When Ag2ZnGa6 (C2/m) is calculated with DFT-r2SCAN, the average QTAIM charge of Ag is -0.17 e, the average QTAIM charge of Zn is 0.16 e and the average QTAIM charge of Ga is 0.03 e.
We ran r2SCAN+U on Y2MgNiO6 (P21/c) and found that its average QTAIM charge of Y is 2.24 e, its average QTAIM charge of Mg is 1.75 e, its average QTAIM charge of Ni is 1.55 e and its average QTAIM charge of O is -1.30 e.